According to r²SCAN+U, V3O5 (P-1, triclinic) has a hole mass along an axis tilted 17° from [110] of 2.7 m_0, a m_h at 9° to the (001) plane normal of 4.3 m_0 and a hole mass along an axis tilted 13° from [1−10] of 5.5 m_0. According to r2SCAN, RbTcF5 (C2/c, monoclinic) has an effective hole mass parallel to b of 6.5 m_0 and a m*_h,a of 6.8 m_0. At the r²SCAN+rVV10 level, CuZn2SbSe4 (I-42m, tetragonal) shows a m_h (∥ ab) of 0.65 m_0 and a hole mass parallel to the c-axis of 0.93 m_0. At the r2SCAN level, Rb3LuSb2O6 (P-3m1, trigonal) shows a m_h (∥ ab) of 1.0 m_0 and a hole mass parallel to the c-axis of 1.4 m_0. At the r²SCAN+rVV10 level, RbNa(NH2)2 (Pnma, orthorhombic) shows an effective hole mass parallel to b of 0.86 m_0, a hole mass parallel to the c-axis of 9.9 m_0 and a m*_h,a of 17 m_0. At the r2SCAN level, CdB2O2(OH)4 (C2/c) shows a valence-band hole effective mass at an angle of 11° to a of 0.78 m_0, an effective hole mass parallel to b of 2.1 m_0 and a m_h at 11° to the (001) plane normal of 4.1 m_0. At the r2SCAN level, Ca2CuO2Cl (R-3m, rhombohedral) shows a m_h (∥ ab) of 13 m_0. According to r²SCAN+rVV10, C3H11IN2 (P21/c, monoclinic) has a m*_h,a of 1.4 m_0 and a m_h* (⊥ ab plane) of 43 m_0.